1. LaPd8 (I4/mmm): r²SCAN absorptive part of the interband relative permittivity at 0.5 eV 54, absorptive part of the interband relative permittivity at 0.75 eV 52, absorptive part of the interband relative permittivity at 1 eV 42, absorptive part of the interband relative permittivity at 1.25 eV 33, absorptive part of the interband relative permittivity at 1.5 eV 25, absorptive part of the interband relative permittivity at 2 eV 18
2. Sr-Rh-Pd-Al compound Sr2RhPdAl6 (R-3m): r²SCAN absorptive part of the interband relative permittivity at 0.5 eV 35, absorptive part of the interband relative permittivity at 0.75 eV 33, absorptive part of the interband relative permittivity at 1 eV 30, absorptive part of the interband relative permittivity at 1.25 eV 29, absorptive part of the interband relative permittivity at 1.5 eV 27, absorptive part of the interband relative permittivity at 2 eV 20
3. Nb2W3Mo3 (Immm): r²SCAN absorptive part of the interband relative permittivity at 3 eV 21, absorptive part of the interband relative permittivity at 5 eV 24
4. Sc6GeTe2Se3 (C2/m): r²SCAN absorptive part of the interband relative permittivity at 0.5 eV 50, absorptive part of the interband relative permittivity at 0.75 eV 24, absorptive part of the interband relative permittivity at 1 eV 9.6, absorptive part of the interband relative permittivity at 1.25 eV 6.2, absorptive part of the interband relative permittivity at 1.5 eV 6.4, absorptive part of the interband relative permittivity at 2 eV 7.4
5. Y-Ir-Ag compound Y2Ir2Ag (Immm): r²SCAN absorptive part of the interband relative permittivity at 0.5 eV 42, absorptive part of the interband relative permittivity at 0.75 eV 29, absorptive part of the interband relative permittivity at 1 eV 21, absorptive part of the interband relative permittivity at 1.25 eV 24, absorptive part of the interband relative permittivity at 1.5 eV 19, absorptive part of the interband relative permittivity at 2 eV 16
6. NdCu4Ag (F-43m): r²SCAN absorptive part of the interband relative permittivity at 0.5 eV 163, absorptive part of the interband relative permittivity at 0.75 eV 53, absorptive part of the interband relative permittivity at 1 eV 29, absorptive part of the interband relative permittivity at 1.25 eV 13, absorptive part of the interband relative permittivity at 1.5 eV 6.9, absorptive part of the interband relative permittivity at 2 eV 19
7. Sc-Rh-Cu-Ga compound ScRhCuGa (F-43m): r²SCAN absorptive part of the interband relative permittivity at 3 eV 15, absorptive part of the interband relative permittivity at 5 eV 12
8. Y2Ir4GaSi3 (P-4m2): r²SCAN absorptive part of the interband relative permittivity at 0.5 eV 51, absorptive part of the interband relative permittivity at 0.75 eV 31, absorptive part of the interband relative permittivity at 1 eV 36, absorptive part of the interband relative permittivity at 1.25 eV 23, absorptive part of the interband relative permittivity at 1.5 eV 20, absorptive part of the interband relative permittivity at 2 eV 18